First-principles data

hydrogenated amorphous silicon carbon nitride (SiCN:H) with 39 at.% H (model composition Si36N22C28H54), reaction Si-C + HBr → Si-Br + H-C of one molecule with one Si-C bond, at one 1.89 Å bond picked for a low transition state, with the attacked Si bonded to 1 H, 2 N and 1 C, and the leaving C to 1 H and 3 Si at angles of 99°, 112° and 124° to the bond; PBE0-D3(BJ) on r2SCAN+rVV10 geometries (remark: the glass is a bond-switching model); theoretical gap of the cell at Γ (before the molecule comes): 5.49 eV; theoretical gap of the cell at Γ (with the molecule beside it, before it reacts): 5.50 eV; theoretical gap of the cell at Γ (in the product): 5.57 eV
a-In2O3, reaction In-O + H2O → In-OH + H-O of one molecule with one In-O bond, attack at In 5-fold coordinated by O, leaving O 3-fold coordinated by In at 90° and 143° to the reacting bond, one 2.07 Å bond chosen for low TS and product energies; r2SCAN+rVV10 (remark: a learned potential made the glass); theoretical gap of the cell at Γ (before the molecule comes): 1.03 eV; theoretical gap of the cell at Γ (with the molecule beside it, before it reacts): 1.01 eV
amorphous Si44N62H26 (a model of SiN:H at 20 at.% H concentration), reaction Si-N + H2O → Si-OH + H-N of one molecule with one Si-N bond, for one representative 1.71 Å Si–N bond, attacked Si coordinated by 4 N, leaving N by 3 Si, at 111° and 131° to the breaking bond; PBE0-D3(BJ) on r2SCAN+rVV10 geometries (remark: the glass is a bond-switching model); theoretical gap of the cell at Γ (before the molecule comes): 6.01 eV; theoretical gap of the cell at Γ (with the molecule beside it, before it reacts): 6.00 eV
amorphous SiBCN containing 8 atomic percent hydrogen (modeled as Si28B24N54C8H10), reaction Si-N + NH3 → Si-NH2 + H-N of one molecule with one Si-N bond, one representative bond of length 1.74 Å between the attacked Si (bound to 4 N) and the departing N (bound to 1 B and 2 Si, at 116° and 121° to the bond); PBE0-D3(BJ) on r2SCAN+rVV10 geometries (remark: the glass is a bond-switching model; this glass's gap and easiest reactions may be those of defects); theoretical gap of the cell at Γ (before the molecule comes): 4.30 eV; theoretical gap of the cell at Γ (with the molecule beside it, before it reacts): 4.27 eV
amorphous Al2O3, reaction Al-O + HBr → Al-Br + H-O of one molecule with one Al-O bond, at one 1.74 Å bond picked as typical, with the attacked Al bonded to 4 O, and the leaving O to 3 Al at angles of 114° and 116° to the bond; PBE0-D3(BJ) on r2SCAN+rVV10 geometries (remark: a learned potential made the glass; the highest of 2 saddles; the attacked bond doesn't fully break; a higher saddle may lie on the way; the search may have missed a lower form); theoretical gap of the cell at Γ (at the transition state): 5.38 eV
a-HfSiO4, reaction Hf-O + NH3 → Hf-NH2 + H-O of one molecule with one Hf-O bond, one site chosen for a low-lying TS, d(Hf–O) = 1.93 Å, ∠Hf–O–Hf = 144°, 6 O on the attacked Hf, 2 Hf on the leaving O; PBE0-D3(BJ) on r2SCAN+rVV10 geometries (remark: a learned potential made the glass); theoretical gap of the cell at Γ (before the molecule comes): 6.71 eV; theoretical gap of the cell at Γ (with the molecule beside it, before it reacts): 6.59 eV
organosilicate glass (SiCOH) with one methyl group to three Si (modelled as Si30C10O55H30), reaction Si-O + NH3 → Si-NH2 + H-O of one molecule with one Si-O bond, at one 1.62 Å bond picked for a low transition state, with the attacked Si bonded to 4 O, and the leaving O to 2 Si at an angle of 122° to the bond; PBE0-D3(BJ) on r2SCAN+rVV10 geometries (remark: the glass is a bond-switching model); theoretical gap of the cell at Γ (before the molecule comes): 8.08 eV; theoretical gap of the cell at Γ (at the transition state): 7.74 eV; theoretical gap of the cell at Γ (in the product): 7.73 eV
Si32P4O74 supercell representing PSG with Si/P = 8, reaction P-O + H2 → P-H + H-O of one molecule with one P-O bond, for one representative 1.59 Å P–O bond, attacked P coordinated by 4 O, leaving O by 2 P, P–O–P angle 133°; PBE0-D3(BJ) on r2SCAN+rVV10 geometries (remark: the glass is a bond-switching model); theoretical gap of the cell at Γ (before the molecule comes): 7.79 eV; theoretical gap of the cell at Γ (with the molecule beside it, before it reacts): 7.85 eV; theoretical gap of the cell at Γ (in the product): 7.86 eV
organosilicate glass (SiCOH) with one methyl group to each Si (modelled as Si22C22O33H66), reaction Si-O + HBr → Si-Br + H-O of one molecule with one Si-O bond, at one 1.65 Å bond picked for a low product, with the attacked Si bonded to 3 O and 1 C, and the leaving O to 2 Si at an angle of 128° to the bond; r2SCAN+rVV10 (remark: the glass is a bond-switching model); theoretical gap of the cell at Γ (before the molecule comes): 5.89 eV; theoretical gap of the cell at Γ (with the molecule beside it, before it reacts): 5.92 eV; theoretical gap of the cell at Γ (at the transition state): 5.07 eV; theoretical gap of the cell at Γ (in the product): 5.93 eV
a-Si2N2O, reaction Si-O + HF → Si-F + H-O of one molecule with one Si-O bond, at a typical Si–O–Si linkage of 122°, breaking bond 1.61 Å, target Si bonded to 3 O and 1 N, leaving O to 2 Si; r2SCAN+rVV10 (remark: a learned potential made the glass; the attacked bond doesn't fully break); theoretical gap of the cell at Γ (in the product): 4.19 eV
amorphous SiOCN containing 11 atomic percent hydrogen (modeled as Si40O40N18C10H14), reaction Si-N + NH3 → Si-NH2 + H-N of one molecule with one Si-N bond, one representative scissile bond of 1.77 Å making angles of 119° and 122° at N, first shells: 1 O and 3 N around the attacked Si, 3 Si around the leaving N; r2SCAN+rVV10 (remark: the glass is a bond-switching model); theoretical gap of the cell at Γ (before the molecule comes): 4.68 eV; theoretical gap of the cell at Γ (with the molecule beside it, before it reacts): 4.79 eV; theoretical gap of the cell at Γ (in the product): 4.45 eV
a-HfO2, reaction Hf-O + H2O → Hf-OH + H-O of one molecule with one Hf-O bond, one representative bond of length 2.2 Å between the attacked Hf (bound to 6 O) and the departing O (bound to 4 Hf, at 99°, 102° and 105° to the bond); r2SCAN+rVV10 (remark: a learned potential made the glass; the attacked bond doesn't fully break); theoretical gap of the cell at Γ (in the product): 4.18 eV
amorphous SiO2 with one OH group to six Si (modelled as Si36O75H6), reaction Si-OH + HF → Si-F + H2O of one molecule with one Si-OH bond, at one 1.61 Å bond picked as typical, with the attacked Si bonded to 4 O, and the leaving O to 1 H and 1 Si at an angle of 127° to the bond; PBE0-D3(BJ) on r2SCAN+rVV10 geometries (remark: the glass is a bond-switching model; the highest of 2 saddles); theoretical gap of the cell at Γ (at the transition state): 8.02 eV
a-Al2SiO5, reaction Si-O + H2O → Si-OH + H-O of one molecule with one Si-O bond, for one representative 1.61 Å Si–O bond, attacked Si coordinated by 4 O, leaving O by 2 Si, Si–O–Si angle 144°; PBE0-D3(BJ) on r2SCAN+rVV10 geometries (remark: a learned potential made the glass; the highest of 2 saddles; a higher saddle may lie on the way); theoretical gap of the cell at Γ (at the transition state): 6.55 eV
Si28B6P4O75 model of BPSG with three B and two P for every 14 Si, reaction B-O + NH3 → B-NH2 + H-O of one molecule with one B-O bond, breaking one 1.36 Å bond picked to give a low-energy product, where the target B has 3 bonds to O and the outgoing O has 1 to B and 1 to Si, meeting at 149°; PBE0-D3(BJ) on r2SCAN+rVV10 geometries (remark: the glass is a bond-switching model); theoretical gap of the cell at Γ (before the molecule comes): 7.81 eV; theoretical gap of the cell at Γ (with the molecule beside it, before it reacts): 7.58 eV; theoretical gap of the cell at Γ (at the transition state): 7.53 eV; theoretical gap of the cell at Γ (in the product): 7.62 eV
amorphous SrTiO3, reaction Ti-O + H2O → Ti-OH + H-O of one molecule with one Ti-O bond, at one 1.8 Å bond picked for a low transition state, with the attacked Ti bonded to 5 O, and the leaving O to 1 Ti and 3 Sr at angles of 100°, 100° and 106° to the bond; PBE0-D3(BJ) on r2SCAN+rVV10 geometries (remark: a learned potential made the glass; the attacked bond doesn't fully break; a higher saddle may lie on the way); theoretical gap of the cell at Γ (at the transition state): 5.44 eV
porous organosilicate glass (SiCOH) with two methyl groups to three Si (modelled as Si27C18O45H54), reaction Si-O + HBr → Si-Br + H-O of one molecule with one Si-O bond, at one 1.64 Å bond picked for a low transition state, with the attacked Si bonded to 3 O and 1 C, and the leaving O to 2 Si at an angle of 128° to the bond; PBE0-D3(BJ) on r2SCAN+rVV10 geometries (remark: the glass is a bond-switching model); theoretical gap of the cell at Γ (before the molecule comes): 7.82 eV; theoretical gap of the cell at Γ (with the molecule beside it, before it reacts): 7.54 eV; theoretical gap of the cell at Γ (at the transition state): 6.40 eV; theoretical gap of the cell at Γ (in the product): 7.38 eV
FSG (SiOF) with 7 at.% F (modeled as Si36F8O68), reaction Si-O + HCl → Si-Cl + H-O of one molecule with one Si-O bond, for one representative 1.62 Å Si–O bond, attacked Si coordinated by 4 O, leaving O by 2 Si, Si–O–Si angle 142°; PBE0-D3(BJ) on r2SCAN+rVV10 geometries (remark: the glass is a bond-switching model); theoretical gap of the cell at Γ (before the molecule comes): 8.47 eV; theoretical gap of the cell at Γ (with the molecule beside it, before it reacts): 7.96 eV; theoretical gap of the cell at Γ (in the product): 8.15 eV
normal-density SiO2 continuous random network generated by bond switching, reaction Si-O + H2O → Si-OH + H-O of one molecule with one Si-O bond, one site chosen for a low-lying TS, d(Si–O) = 1.62 Å, ∠Si–O–Si = 122°, 4 O on the attacked Si, 2 Si on the leaving O; PBE0-D3(BJ) on r2SCAN+rVV10 geometries (remark: the glass is a bond-switching model); theoretical gap of the cell at Γ (before the molecule comes): 8.31 eV; theoretical gap of the cell at Γ (with the molecule beside it, before it reacts): 8.02 eV
amorphous Ta3N5, reaction Ta-N + H2O → Ta-OH + H-N of one molecule with one Ta-N bond, at one 2.09 Å bond picked as typical, with the attacked Ta bonded to 5 N, and the leaving N to 4 Ta at angles of 97°, 99° and 148° to the bond; PBE0-D3(BJ) on r2SCAN+rVV10 geometries (remark: a learned potential made the glass; the attacked bond doesn't fully break); theoretical gap of the cell at Γ (at the transition state): 3.02 eV; theoretical gap of the cell at Γ (in the product): 3.01 eV
a-GeS2, reaction S-S + HF → S-F + H-S of one molecule with one S-S bond, at one 2.05 Å bond picked for a low transition state and as typical, with the attacked S bonded to 1 S and 1 Ge, and the leaving S to 1 S and 1 Ge at an angle of 100° to the bond; PBE0-D3(BJ) on r2SCAN+rVV10 geometries (remark: a learned potential made the glass; the highest of 2 saddles; a higher saddle may lie on the way); theoretical gap of the cell at Γ (at the transition state): 2.61 eV
a-Hf2Si2O5N2, reaction Si-N + NH3 → Si-NH2 + H-N of one molecule with one Si-N bond, one representative scissile bond of 1.7 Å making angles of 122° and 123° at N, first shells: 2 O and 2 N around the attacked Si, 3 Si around the leaving N; PBE0-D3(BJ) on r2SCAN+rVV10 geometries (remark: a learned potential made the glass); theoretical gap of the cell at Γ (before the molecule comes): 4.85 eV; theoretical gap of the cell at Γ (with the molecule beside it, before it reacts): 4.86 eV
a-Zr2Al2O7, reaction Zr-O + H2O → Zr-OH + H-O of one molecule with one Zr-O bond, one bond selected for low ETS, r = 2.18 Å, CN(attacked Zr) = 6 O, CN(leaving O) = 3 Zr, θ(Zr–O–Zr) = 104° and 133° relative to the bond; PBE0-D3(BJ) on r2SCAN+rVV10 geometries (remark: a learned potential made the glass); theoretical gap of the cell at Γ (before the molecule comes): 5.81 eV; theoretical gap of the cell at Γ (with the molecule beside it, before it reacts): 5.88 eV
hydrogenated amorphous silicon-carbon alloy (a-SiC:H) with 42 at.% H (model composition Si40C44H60), reaction Si-Si + H2O → Si-OH + H-Si of one molecule with one Si-Si bond, one representative reaction site, Si(a)–Si(b) = 2.31 Å, attacked Si(a) bonded to 1 H, 2 C, 1 Si, leaving Si(b) bonded to 2 C, 2 Si, ∠Si(a)–Si(b)–X = 103°, 113°, 114°; PBE0-D3(BJ) on r2SCAN+rVV10 geometries (remark: the glass is a bond-switching model); theoretical gap of the cell at Γ (before the molecule comes): 4.35 eV; theoretical gap of the cell at Γ (with the molecule beside it, before it reacts): 4.32 eV; theoretical gap of the cell at Γ (at the transition state): 4.36 eV; theoretical gap of the cell at Γ (in the product): 4.34 eV
a-MgSiO3, reaction Si-O + HF → Si-F + H-O of one molecule with one Si-O bond, single site picked for low TS energy, d(Si–O) = 1.64 Å, attacked Si coordination 4 O, leaving O coordination 1 Si + 2 Mg, angles to the bond at that O = 125°, 141°; PBE0-D3(BJ) on r2SCAN+rVV10 geometries (remark: a learned potential made the glass); theoretical gap of the cell at Γ (before the molecule comes): 6.43 eV